First-principles data

According to r²SCAN, VYO3 [Pnma, orthorhombic] has an elongation of the Wulff shape of 1.04, a flatness of the equilibrium crystal habit of 1.058, a Wulff-averaged surface energy of 1.52 J m⁻², a ΔE_f (5 nm particle) of -3.165 eV atom⁻¹ and a Wulff shape sphericity Ψ of 0.93.
According to r2SCAN+rVV10, double perovskite tricalcium tungstate has an elongation of the Wulff shape of 1, a flatness of the equilibrium crystal habit of 1.058, a percentage of total facet area from the dominant form in the equilibrium morphology of 19 %, a Wulff-averaged surface energy of 1.35 J m⁻², a ΔE_f (5 nm particle) of -2.974 eV atom⁻¹ and a Wulff shape sphericity Ψ of 0.95.
At the r²SCAN level, SrRh2Ge2 [I4/mmm] shows an elongation of the Wulff shape of 1, a flatness of the equilibrium crystal habit of 1.43, a percentage of total facet area from the dominant form in the equilibrium morphology of 40.3 %, a Wulff-averaged surface energy of 1.20 J m⁻², a ΔE_f (5 nm particle) of -0.670 eV atom⁻¹ and a Wulff shape sphericity Ψ of 0.93.
At the r²SCAN level, Bi2SrO6 [P-31m, trigonal] shows an elongation of the Wulff shape of 1, a flatness of the equilibrium crystal habit of 1.23, a Wulff-averaged surface energy of 0.79 J m⁻², a ΔE_f (5 nm particle) of -1.390 eV atom⁻¹ and a Wulff shape sphericity Ψ of 0.92.
At the r²SCAN level, rhodium dioxide [P42/mnm, tetragonal] shows an elongation of the Wulff shape of 1.1, a flatness of the equilibrium crystal habit of 1, a percentage of total facet area from the dominant form in the equilibrium morphology of 45 %, a Wulff-averaged surface energy of 1.64 J m⁻², a ΔE_f (5 nm particle) of -0.816 eV atom⁻¹ and a Wulff shape sphericity Ψ of 0.92.
According to r²SCAN, mercury tungstate [C2/c, monoclinic] has an elongation of the Wulff shape of 1.818, a flatness of the equilibrium crystal habit of 1.01, a percentage of total facet area from the dominant form in the equilibrium morphology of 47 %, a Wulff-averaged surface energy of 0.46 J m⁻², a ΔE_f (5 nm particle) of -1.650 eV atom⁻¹ and a Wulff shape sphericity Ψ of 0.86.
At the r2SCAN+rVV10 level, CuHf2S4 [Fd-3m] (remark: with most of the surface rearranged) shows an elongation of the Wulff shape of 1, a flatness of the equilibrium crystal habit of 1, a Wulff-averaged surface energy of 0.927 J m⁻² and a ΔE_f (5 nm particle) of -1.376 eV atom⁻¹.
According to r2SCAN+rVV10, In4Hf2Y [I4/mmm, tetragonal] has an elongation of the Wulff shape of 1, a flatness of the equilibrium crystal habit of 1.07, a percentage of total facet area from the dominant form in the equilibrium morphology of 27 %, a Wulff-averaged surface energy of 1.456 J m⁻², a ΔE_f (5 nm particle) of -0.135 eV atom⁻¹ and a Wulff shape sphericity Ψ of 0.97.
At the r²SCAN level, LaAsS [Pnma, orthorhombic] shows an elongation of the Wulff shape of 1.05, a flatness of the equilibrium crystal habit of 1.29, a percentage of total facet area from the dominant form in the equilibrium morphology of 47 %, a Wulff-averaged surface energy of 0.673 J m⁻², a ΔE_f (5 nm particle) of -1.766 eV atom⁻¹ and a Wulff shape sphericity Ψ of 0.90.
At the r²SCAN level, NaCl-type hafnium carbide shows an elongation of the Wulff shape of 1, a flatness of the equilibrium crystal habit of 1, a percentage of total facet area from the dominant form in the equilibrium morphology of 100 %, a Wulff-averaged surface energy of 1.861 J m⁻², a ΔE_f (5 nm particle) of -0.870 eV atom⁻¹ and a Wulff shape sphericity Ψ of 0.81. Measurements on HfC (phase not stated) find a mean surface energy of 2.13 J/m² (1723 K, multiphase equilibrium).
At the r2SCAN+rVV10 level, CsPrC2O6 [P-1, triclinic] shows an elongation of the Wulff shape of 1.71, a flatness of the equilibrium crystal habit of 1.16, a percentage of total facet area from the dominant form in the equilibrium morphology of 28 %, a Wulff-averaged surface energy of 0.49 J m⁻², a ΔE_f (5 nm particle) of -2.270 eV atom⁻¹ and a Wulff shape sphericity Ψ of 0.86.
According to r²SCAN, SnTi2 [I4/mcm, tetragonal] has an elongation of the Wulff shape of 1, a flatness of the equilibrium crystal habit of 1.4, a percentage of total facet area from the dominant form in the equilibrium morphology of 40 %, a Wulff-averaged surface energy of 1.263 J m⁻² and a ΔE_f (5 nm particle) of 0.006 eV atom⁻¹.
According to r²SCAN, NaSr2IrO6 [P21/c] has an elongation of the Wulff shape of 1.03, a flatness of the equilibrium crystal habit of 1.074, a percentage of total facet area from the dominant form in the equilibrium morphology of 19 %, a Wulff-averaged surface energy of 0.84 J m⁻², a ΔE_f (5 nm particle) of -1.863 eV atom⁻¹ and a Wulff shape sphericity Ψ of 0.93.
At the r²SCAN level, Sn2Cu2Ce [P4/nmm, tetragonal] shows an elongation of the Wulff shape of 1, a flatness of the equilibrium crystal habit of 1.02, a Wulff-averaged surface energy of 1.02 J m⁻², a ΔE_f (5 nm particle) of -0.275 eV atom⁻¹, a Wulff shape sphericity Ψ of 0.96 and a proportion of the equilibrium crystal habit covered by {001} faces of 1.9 %.
At the r²SCAN level, Nb5Se4 [I4/m, tetragonal] shows an elongation of the Wulff shape of 1.88, a flatness of the equilibrium crystal habit of 1, a percentage of total facet area from the dominant form in the equilibrium morphology of 41 %, a Wulff-averaged surface energy of 0.75 J m⁻², a ΔE_f (5 nm particle) of -0.678 eV atom⁻¹ and a Wulff shape sphericity Ψ of 0.88.
According to r2SCAN+rVV10, CuSc3 [Pnma, orthorhombic] has an elongation of the Wulff shape of 1.01, a flatness of the equilibrium crystal habit of 1.02, a percentage of total facet area from the dominant form in the equilibrium morphology of 15 %, a Wulff-averaged surface energy of 1.669 J m⁻², a ΔE_f (5 nm particle) of 0.136 eV atom⁻¹ and a Wulff shape sphericity Ψ of 0.97.